Simulation summary

With PBE, we obtain for B2 RuAl (Pm-3m) a density of states within about 0.2 eV of the Fermi level of 0.805 states/eV per atom.
With PBEsol, we obtain for BaAl$_2$HfO$_6$ (P4/mmm) (remark: without LO-TO splitting) a highest zone-center phonon of 881 cm-1.
Calculations on YSc$_2$N$_3$ (Cmcm) (-2.25% uniaxial strain parallel to [010]) with PBE yield a lowest optical phonon at the zone centre (negative if imaginary) of -75.32 cm⁻¹.
With PBE, we obtain for Zn$_3$InAlO$_6$ (R3m) ((0001)-plane biaxial strain: +1%) a lattice constant a of 3.328 Å, a lattice constant c of 41.55 Å, a density of 5.425 g/cm³, a mean distance to the nearest neighbour of 1.977 Å, a shortest distance from O to its first shell of neighbours of 1.885 Å and a longest distance from O to its first shell of neighbours of 2.216 Å.